Computed values

Q: What does HSE06 (partly with r2SCAN force constants) + T-matrix and Boltzmann transport give for I on C's site in 4H-SiC (space group P63mc) (4H polytype, hexagonal (h) C site, charge +3, no free-carrier scattering, 1e20 defects/cm³, 300 K, relaxation-time approximation) (remark: the same calculation in r2SCAN missed its lab check on dopants that give free carriers; the defect's scattering is probably a little low; from a small supercell, whose images affect the defect strongly)?
A: The vibrational frequency below which modes carry 50% of the phonon heat flux is 2.5 THz and the phonon MFP Λ at κ_cum/κL = 50% is 830 nm.